Calculated properties

Crystal  Space group  Case  Functional  Remark  Result
MoReTe4  C2/m  -  rev-vdW-DF2  doubtful  ΔH<sub>f</sub> -0.04 eV per atom
Ti2NbGe6  C222  -3% biaxial strain in the (010) plane, other dimensions held  PET-OMat-S (machine-learned potential)  -  E<sub>strain</sub> 32.91 meV atom⁻¹; avg. in-plane stress (+ = tension) -11.60 GPa